Crystal  Symmetry  System  Functional  Remark  Result
Sc3Te2Se2  P-1  Y substituting for Sc (next to 3 Se and 3 Te), 1 in 12  HSE06 hybrid DFT  -  density of states within about 0.4 eV of the Fermi level 0.275 states/eV per atom
ordered Sn$_{0.3}$Ge$_{0.1}$Si$_{0.6}$  Cm  Ge$_{Si}^{0}$ (site 1 of 6), 30-atom supercell  HISS  -  calculated widest gap near the Fermi level 0.607 eV; calculated gap between filled and empty levels 0.607 eV
Zr$_{2}$PdH$_{2}$  I4/mmm  -  DFT (PBEsol)  -  formation energy -0.62 eV/atom
UNCl  P4/nmm  Se substituting for Cl, 25% Se  OFR2  -  density of states within about 0.4 eV of the Fermi level 1.080 states/eV per atom; spin polarisation near the Fermi level 97.79 %; net spin moment of the cell 7 μB; largest spin moment on one atom 1.836 μB
RuCu2Al6  P-3m1  Li substituting for Cu, 1 in 8  PET-OMAD-S (machine-learned potential)  -  substitution energy 1.08 eV
ZrTiSn  P31m  V$_{Ti}^{0}$, 27-atom supercell  r2SCAN meta-GGA  -  density of states within about 0.4 eV of the Fermi level 0.838 states/eV per atom
Ga$_{3}$Al$_{2}$N$_{2}$P$_{3}$  I$\bar{4}$m2  (100) surface plane, t$_{film}$ = 3.6 Å  HSE06 hybrid DFT  doubtful: it includes the strain energy of another functional's geometry  surface energy 0.62 J/m2
BaMg$_{5}$Ga$_{2}$  Immm  -  DFT (PBEsol)  -  lowest optical phonon at the zone centre (negative if imaginary) 72.98 cm⁻¹
ordered Mg$_{0.5}$Cd$_{0.5}$O  Pmmn  -  GW (G₀W₀@r2SCAN)  -  calculated widest gap near the Fermi level 2.583 eV; calculated gap between filled and empty levels 2.583 eV
Pb$_{2}$CdSeTe$_{2}$  C2/m  -  PET-OMat-S (machine-learned potential)  -  formation energy -0.42 eV/atom
PtPd$_{5}$GeSi$_{2}$  Amm2  -  r2SCAN+SOC  -  density of states within about 0.4 eV of the Fermi level 0.217 states/eV per atom
Ca$_{5}$MgSe$_{6}$  P$\bar{6}$2m  -  DFT (PBEsol)  -  mean electron effective mass 0.29 m_e
Ba$_{2}$Au$_{3}$Sn$_{4}$As  P$\bar{4}$m2  V$_{Sn}^{0}$ (site 2 of 3), 30-atom cell, μ$_{i}$ = μ$_{i}$(pure element)  SG4  doubtful: it includes the strain energy of another functional's geometry  formation energy 1.59 eV
HfMn$_{2}$P$_{2}$  I4/mmm  (100) surface plane, t$_{film}$ = 3.8 Å  DFT-LDA  -  density of states within about 0.2 eV of the Fermi level 0.816 states/eV per atom; spin polarisation near the Fermi level -27.19 %; largest spin moment on one atom 1.931 μB
Zr$_{3}$Ta$_{2}$AlC$_{2}$  P3m1  V$_{Zr}^{0}$ (site 2 of 3), 32-atom cell, μ$_{i}$ = μ$_{i}$(pure element)  r2SCAN meta-GGA  -  formation energy 5.51 eV
In2B4SbAs5  Cm  -  BEEF-vdW  -  density of states within about 0.4 eV of the Fermi level 0.280 states/eV per atom